Task: estimate the PET-MAD-S 1.6 (machine-learned potential) result for NbWGe2Si2 in C2/m (-1.6% biaxial strain in the (001) plane).
Answer: E_strain 9.302 meV per atom and mean biaxial stress (tension positive) -6.458 GPa

Q: What does HSE06 give for Mg2Cd5Te7 in R3m?
A: The calculated band gap E_g is 1.9 eV.

Task: estimate the r2SCAN result for BaMgNi5P2 in P4/mmm (+1% uniaxial strain along [110]).
Answer: mean atomic volume 15 Å^3/atom

Q: What does vdW-DF-C09 give for orthorhombic Mn6CrTi5 in Immm, no. 71 (at 10 GPa)?
A: The calculated band gap E_g is 0.0 eV.

Q: What does r2SCAN give for cubic BiTi in P213, no. 198?
A: The VRH Poisson's ratio is 0.315, the aggregate compressional wave velocity V_P is 3.867 km s⁻¹, the polycrystalline transverse sound velocity is 2.010 km s⁻¹ and the Debye temperature Θ_D from the average sound velocity is 240.6 K.

Task: estimate the PET-MAD-S 1.6 (machine-learned potential) result for trigonal PbSr5S6 in P-31m, no. 162.
Answer: elastic stiffness constant C44 33.22 GPa, VRH Poisson's ratio 0.250, aggregate compressional wave velocity V_P 4.699 km s⁻¹, polycrystalline transverse sound velocity 2.714 km s⁻¹ and Debye temperature Θ_D from the average sound velocity 296.6 K

Q: What does rev-vdW-DF2 give for hexagonal SnTe2 (tin ditelluride) in P63mc, no. 186 (uniaxial [0001] strain of +3%, laterally clamped)?
A: The average DOS within approximately ±0.2 eV of the Fermi level is 0.593 states/eV per atom, the E_strain is 4.716 meV per atom and the longitudinal stress in uniaxial tension (+) or compression (−) is 1.481 GPa.

Task: estimate the HSE06+D3(BJ) result for monoclinic PtSnVSe6 in Cm, no. 8 (AFM stacking of FM (110) layers).
Answer: highest spin magnetic moment among all atomic sites 1.835 Bohr magnetons

Q: What does r²SCAN+D3(BJ) give for rhombohedral In3Te4 in R-3m, no. 166 (-1.5% strain applied along the [0001] axis)?
A: The mean lateral strain ε_lat is 0.278 %.

Task: estimate the MACE-MPA-0 (machine-learned potential) result for rhombohedral Ce4Ba3O9 in R3, no. 146.
Answer: E_f -3.2 eV atom⁻¹

Task: estimate the PET-MAD-S 1.6 (machine-learned potential) result for orthorhombic AlAg3F8 in C222, no. 21 (+1% strain applied along the [100] axis).
Answer: mean atomic volume 15 Å^3/atom

Q: What does WC give for cubic InCd3 in Pm-3m, no. 221?
A: The minimum optical phonon frequency ω_min at the Γ point (imaginary modes negative) is 64.35 cm⁻¹.

Task: estimate the LDA result for orthorhombic ReV in Imma, no. 74.
Answer: average DOS within approximately ±0.2 eV of the Fermi level 0.538 states/eV per atom and Fermi-surface average of v_F 5.886 10⁵ m/s

Q: What does PBEsol give for rhombohedral B2PAs in R3m, no. 160 (+2.4% (10-10) biaxial strain)?
A: The hole effective mass (harmonic mean over directions) is 0.254 mₑ, the E_strain is 16.73 meV per atom and the mean biaxial stress (tension positive) is 8.602 GPa.

Q: What does SG4 give for orthorhombic ZnTa2 in Fmmm, no. 69?
A: The average DOS within approximately ±0.2 eV of the Fermi level is 0.782 states/eV per atom and the Fermi-surface average of v_F is 4.477 10⁵ m/s.

Q: What does TASK give for tetragonal Cd3Mg2S4Se in I-4m2, no. 119?
A: The hole effective mass (harmonic mean over directions) is 0.621 mₑ.

Q: What does r2SCAN give for hexagonal Zr5HfS6 in P-62m, no. 189?
A: The average DOS within approximately ±0.4 eV of the Fermi level is 0.375 states/eV per atom, the Voigt–Reuss–Hill shear modulus is 56.61 GPa, the Hill-averaged Young's modulus is 147.4 GPa, the elastic stiffness constant C11 is 178.5 GPa, the elastic stiffness constant C12 is 103.0 GPa and the elastic stiffness constant C13 is 81.92 GPa.

Task: estimate the r2SCAN result for orthorhombic SnPt3Y3 in Cmcm, no. 63 (remark: doubtful: it relaxed to a cell whose proportions differ from the given one's by over 8%).
Answer: minimum optical phonon frequency ω_min at the Γ point (imaginary modes negative) 35.82 cm⁻¹

Q: What does r2SCAN give for ZnCdHg4S2Se4 in Cm (+3% biaxial strain in the (100) plane)?
A: The maximum distance from S to its first-shell neighbors is 2.623 Å and the out-of-plane strain ε_⊥ for the (100) orientation is -3.208 %.

Q: What does GFN1-xTB (tight binding) give for CGe13Si2 in P3m1?
A: The mean atomic volume is 23 Å^3/atom.

Q: What does MACE-MPA-0 (machine-learned potential) give for tetragonal Cd2Zn4Mn in I4/mmm, no. 139 (remark: not the ground state; without LO-TO splitting)?
A: The highest phonon wavenumber at q = 0 (without LO–TO splitting) is 203 cm⁻¹.

Q: What does r2SCAN give for tetragonal SnAg2CaSe4 in I-42m, no. 121?
A: The E_f is -0.7 eV atom⁻¹.

Task: estimate the r2SCAN result for monoclinic AuSbSe in C2/m, no. 12.
Answer: minimum first-shell coordination distance d_min of Sb 2.654 Å and maximum distance from Sb to its first-shell neighbors 2.923 Å

Q: What does r²SCAN+D3(BJ) give for monoclinic ordered Zr0.6Ti0.4Se2 in C2/m, no. 12?
A: The E_f is -1.5 eV atom⁻¹.